DFT results

According to r2SCAN+rVV10, HgCl (P21/c) has a crystal density of 7.55 g/cm^3 and an E_coh of 1.74 eV per atom. In experiments on Hg2Cl2 (I4/mmm), the cohesive energy is 631.21 kJ/mol (298 K). In experiments on Hg2Cl2 (tetragonal, I4/mmm), the density is 7.19 g/cm³ (298 K, X-ray density).

At the rev-vdW-DF2 level, orthorhombic GeCl2 (Fdd2) shows a crystal density of 2.93 g/cm^3 and an energy relative to the most stable decomposition products of 28 meV atom⁻¹.

According to DFT-PBE, BaTa2O6 (C2/m) has a crystal density of 6.83 g/cm^3, an energy relative to the most stable decomposition products of 45 meV atom⁻¹ and an E_coh of 7.07 eV per atom. In experiments on BaTa2O6 (hexagonal, P6/mmm), the density is 7.65 g/cm³ (experimental density).

According to r2SCAN+U, K4Co3F12 (P4/mmm) has a crystal density of 3.51 g/cm^3 and an energy relative to the most stable decomposition products of 5 meV atom⁻¹.

According to r2SCAN+rVV10, tetragonal NaMn2CoPH5 (I4mm) has a crystal density of 3.93 g/cm^3, an energy relative to the most stable decomposition products of 55 meV atom⁻¹ and an E_coh of 3.08 eV per atom.

At the r2SCAN+U level, triclinic AlMoO4 (P-1) shows a crystal density of 5.21 g/cm^3.

According to DFT-r2SCAN, cubic PmBi (F-43m) (NSP calculation) has a crystal density of 6.32 g/cm^3.

At the r2SCAN+rVV10 level, orthorhombic PdNbS2 (Pmna) shows a crystal density of 5.77 g/cm^3, an energy relative to the most stable decomposition products of 259 meV atom⁻¹, an E_coh of 5.06 eV per atom and a D(EF) of 0.08 per eV per atom.

According to DFT-r2SCAN, orthorhombic KDy2NiO5 (Pnma) has a crystal density of 7.10 g/cm^3 and an energy relative to the most stable decomposition products of 37 meV atom⁻¹.

According to HSEsol, cubic Cs2SbBr6 (Fm-3m) has a crystal density of 4.58 g/cm^3 and an energy relative to the most stable decomposition products of -7 meV atom⁻¹.

According to r2SCAN+rVV10, orthorhombic Cs2CuBi (Cmcm) has a crystal density of 5.48 g/cm^3 and an E_coh of 2.38 eV per atom.

According to DFT-r2SCAN, 1T-VCl2 has a crystal density of 3.00 g/cm^3, an energy relative to the most stable decomposition products of -193 meV atom⁻¹ and an E_coh of 4.14 eV per atom. When VCl2 (P-3m1) is measured, the density is 3.09 g/cm³ (hexagonal) and the cohesive energy is 3.98 eV per atom (heats of formation).

According to DFT-r2SCAN, tetragonal HfIr5Be2 (P4/mmm) has a crystal density of 18.38 g/cm^3, an energy relative to the most stable decomposition products of 38 meV atom⁻¹, an E_coh of 6.87 eV per atom and a D(EF) of 0.55 per eV per atom.

According to r2SCAN+rVV10, trigonal LaI2 (P-3m1) has a crystal density of 5.45 g/cm^3, an energy relative to the most stable decomposition products of 72 meV atom⁻¹, an E_coh of 3.96 eV per atom and a D(EF) of 0.71 per eV per atom.

At the r2SCAN+rVV10 level, monoclinic NbBr4 (Cc) shows a crystal density of 4.86 g/cm^3, an energy relative to the most stable decomposition products of 45 meV atom⁻¹ and an E_coh of 3.55 eV per atom. When NbBr4 (orthorhombic) is measured, the density is 4.86 g/cm³ (X-ray density).

According to DFT-r2SCAN, hexagonal Zr6RuCdZn (P-6) has a crystal density of 7.28 g/cm^3, an E_coh of 4.99 eV per atom and a D(EF) of 1.15 per eV per atom.

According to DFT-r2SCAN, orthorhombic FeCoSi (Pnma) has a crystal density of 6.92 g/cm^3, an energy relative to the most stable decomposition products of 107 meV atom⁻¹, an E_coh of 4.97 eV per atom and a D(EF) of 0.24 per eV per atom.

At the r2SCAN+U level, rhombohedral Na3Ni4F18 (R3) shows a crystal density of 3.44 g/cm^3 and an energy relative to the most stable decomposition products of 34 meV atom⁻¹.

At the DFT-r2SCAN level, orthorhombic K2PdCl2F2 (Cmmm) shows a crystal density of 3.17 g/cm^3, an energy relative to the most stable decomposition products of 5 meV atom⁻¹ and an E_coh of 3.45 eV per atom.

According to DFT-PBE, orthorhombic Na2LiCuSe2 (Ibam) has a crystal density of 3.85 g/cm^3, an energy relative to the most stable decomposition products of 15 meV atom⁻¹ and an E_coh of 2.98 eV per atom.

According to r2SCAN+rVV10, BaTi(BO3)2 (P63/m) (no spin) has a crystal density of 4.21 g/cm^3 and an E_coh of 6.78 eV per atom.

At the DFT-PBE level, orthorhombic BiVO4 (Pmn21) shows a crystal density of 5.11 g/cm^3, an energy relative to the most stable decomposition products of 66 meV atom⁻¹ and an E_coh of 5.31 eV per atom. Experimentally, BiVO4 (pucherite, Pbcn) has a density of 6.57 g/cm³.

According to r2SCAN+rVV10, tetragonal TiNF (P4/nmm) has a crystal density of 3.93 g/cm^3, an energy relative to the most stable decomposition products of 36 meV atom⁻¹ and an E_coh of 6.07 eV per atom.

According to r2SCAN+rVV10, Cs2SnI6 (Fm-3m) has a crystal density of 4.86 g/cm^3, an energy relative to the most stable decomposition products of -34 meV atom⁻¹ and an E_coh of 2.61 eV per atom.

At the DFT-PBE level, Rh2Si (Pnma) shows a crystal density of 9.65 g/cm^3, an energy relative to the most stable decomposition products of -45 meV atom⁻¹, an E_coh of 6.06 eV per atom and a D(EF) of 0.83 per eV per atom. When Rh2Si (Pnma) is measured, the density is 9.9 g/cm³ (α-Co2Si type).

At the DFT-PBE level, SrLaCrO4 (I4mm) shows a crystal density of 6.06 g/cm^3, an energy relative to the most stable decomposition products of -23 meV atom⁻¹ and an E_coh of 5.99 eV per atom.

According to r2SCAN+rVV10, KLaTcO4 (P4/nmm) has a crystal density of 5.55 g/cm^3, an energy relative to the most stable decomposition products of -7 meV atom⁻¹ and an E_coh of 5.82 eV per atom.

According to DFT-r2SCAN, orthorhombic Sb2O5 (Ima2) has a crystal density of 4.56 g/cm^3, an energy relative to the most stable decomposition products of 173 meV atom⁻¹ and an E_coh of 4.00 eV per atom. Measurements on Sb2O5 (C2/c) find a density of 6.7 g/cm³ and a cohesive energy of 4.2 eV per atom.

At the r2SCAN+U level, monoclinic Mn5O9 (P2/m) shows a crystal density of 4.89 g/cm^3 and an energy relative to the most stable decomposition products of 55 meV atom⁻¹.

According to DFT-PBE, orthorhombic BaLaSb3 (Fmmm) has a crystal density of 6.09 g/cm^3, an energy relative to the most stable decomposition products of 75 meV atom⁻¹, an E_coh of 3.72 eV per atom and a D(EF) of 0.44 per eV per atom.

According to vdW-DF3-opt2, hexagonal KBaSb (P63/mmc) has a crystal density of 4.37 g/cm^3 and an energy relative to the most stable decomposition products of -69 meV atom⁻¹.

According to DFT-PBE, orthorhombic K3SbS4 has a crystal density of 2.48 g/cm^3, an energy relative to the most stable decomposition products of -18 meV atom⁻¹ and an E_coh of 3.09 eV per atom.